First-principles data

Calculations on ScAg2NaCl6 in R3, rhombohedral with MACE-MPA-0 (machine-learned potential) (remark: without LO-TO splitting) yield a highest zone-center phonon frequency of 264 cm⁻¹.
With SevenNet-l3i5+D3(BJ) (machine-learned potential), we obtain for Ge6H16O4P2 in P-1, triclinic (remark: without LO-TO splitting) a highest zone-center phonon frequency of 2815 cm⁻¹.
Calculations on SnSmO in P4/nmm, tetragonal with MACE-MPA-0 (machine-learned potential) (remark: without LO-TO splitting) yield a highest zone-center phonon frequency of 447 cm⁻¹.
With MACE-MPA-0 (machine-learned potential), we obtain for Ni5Co2Fe5 in C2/m, monoclinic (remark: without LO-TO splitting) a highest zone-center phonon frequency of 248 cm⁻¹.
Calculations on C22H4F8O2 in P-1, triclinic (under an applied pressure of 6 GPa) with r²SCAN+D3(BJ) (remark: without LO-TO splitting) yield a highest zone-center phonon frequency of 3334 cm⁻¹.
With PET-MAD-S 1.6 (machine-learned potential), we obtain for Cd3HgS3Se in P4/mmm (remark: without LO-TO splitting) a highest zone-center phonon frequency of 244 cm⁻¹.
With SevenNet-0 (machine-learned potential), we obtain for Ag2Co2Ca3SrN2 in Fmmm, orthorhombic (remark: without LO-TO splitting) a highest zone-center phonon frequency of 874 cm⁻¹.
With PET-OMat-S (machine-learned potential), we obtain for Nb2WCo4Cu in Pmmm (remark: without LO-TO splitting) a highest zone-center phonon frequency of 242 cm⁻¹.